First-principles data

Cr2FeSe4 (C2/m, No. 12), (010) face, 3.6 Å thick layer by DFT (r2SCAN) => computed energy band gap 0.0 eV
LiNaBa2Te2F2 (P-4m2, No. 115) by DFT-PBEsol => average volume per atom 26 Å^3/atom
HfCuTlS3 (Cmcm, No. 63) by hybrid DFT (HSE06) => computed width of the largest electronic gap close to EF 1.750 eV, computed energy separation between the highest filled and lowest empty states 1.750 eV
AgPt4La (F-43m, No. 216), In_Ag, 1 of 8 replaced by BEEF-vdW => density of states within about 0.4 eV of the Fermi energy 0.549 states/eV per atom
Sc2N, slab cut parallel to the (001) plane, roughly 7 angstroms thick by DFT (r2SCAN) => density of states within about 0.2 eV of the Fermi energy 1.194 states/eV per atom
Hg2Rh (P4/mmm, No. 123), Zn_Hg, 1 of 16 replaced by hybrid DFT (HSE06) => ΔE_sub -0.3 eV
Ba3Cr2O8 (R-3m) by vdW-DF2 => density of states within about 0.4 eV of the Fermi energy 0.402 states/eV per atom, spin polarization around the Fermi energy 98.87 %, largest local spin magnetic moment μ_spin 0.859 μB
NiPd4Co5 (P3m1, No. 156), Pt_Co (site 3 of 5), doped with 20% platinum by LDA (VWN) => density of states within about 0.4 eV of the Fermi energy 1.153 states/eV per atom, spin polarization around the Fermi energy -58.36 %, total magnetic moment per cell 9.593 μB, largest local spin magnetic moment μ_spin 1.974 μB
lapieite (NiCuSbS3), (010) face, 11.1 Å thick layer by hybrid DFT (HSE06) => conduction band minimum below the vacuum level 4.5 eV
Ag3LiBr4 (I-42m, No. 121), Pb_Li, 1 of 4 replaced by DFT (r2SCAN) => ΔE_sub 3.6 eV
ZnLiCl3 (C2/m, No. 12), atomically thin sheet, 1-layer by rVV10 => conduction band minimum below the vacuum level 3.6 eV
Ir2Pt (I4/mmm), (100) surface, 6.8 Å film by HSEsol+SOC (remark: doubtful: it includes the strain energy of another functional's geometry) => surface energy γ 3.0 J m-2
La2Ag2SiSn (P3m1, No. 156) by SG4 => density of states within about 0.2 eV of the Fermi energy 0.205 states/eV per atom
Mg2GeSe4 (I-42m), (101) surface, 15.7 Å film by LAK => ionization potential 6.4 eV
Ru2PtNiAl4 (P4/mmm), (110) surface, 10.6 Å film by rev-vdW-DF2 => electron work function 5.1 eV
Cu3NiMg2 (R-3m, No. 166), neutral Vac_Mg, 24-atom cell, chemical potentials of the pure elements by DFT-PBEsol => formation energy E_f 2.0 eV